Computed values

Calculations on K$_2$Ba$_4$C$_{12}$H$_7$ (space group P$\bar{3}$m1) with r2SCAN+rVV10 yield a mass per unit volume of 3.37 g/cc, an E$_{coh}$ per atom of 5.10 eV atom⁻¹ and a DOS at E$_F$ of 0.183 per eV per atom.

Calculations on Hf$_7$Ca$_2$O$_{16}$ (2$\bar{1}$$\bar{1}$1) (space group P$\bar{3}$1m) with DFT-r2SCAN yield a specific surface energy of 0.87 J m-2.

With DFT-r2SCAN, we obtain for CoFe$_4$ (space group I4/mmm) an average energy of a set of vacancies of 2.11 eV.

Calculations on $\mathrm{v_{N}}$[0] in WTi$_6$Sc$_2$N$_9$ (space group R3m) with DFT-r2SCAN yield a total magnetic moment change ΔM upon vacancy formation of 0.00 μ_B.

With r2SCAN+rVV10, we obtain for the (001) surface of CsIr2As2 (space group I4/mmm) a specific surface energy of 0.48 J m-2.

With DFT-r2SCAN, we obtain for Ni$_2$Nb (space group Immm) a net spin moment of 0.00 μ_B/atom.

With DFT-r2SCAN, we obtain for MoScO$_3$ (100) (space group Pnma) a specific surface energy of 1.57 J m-2.

With r2SCAN+rVV10, we obtain for the (001) surface of RbLiBa2Th4CO3F12 (space group C2/m) (remark: from the mean of two faces 3.4 eV apart; the crystal distorts in a learned potential) a χ (semilocal DFT) of 2.68 eV and an E$_{vac}$ − E$_{VBM}$ (semilocal DFT) of 4.79 eV.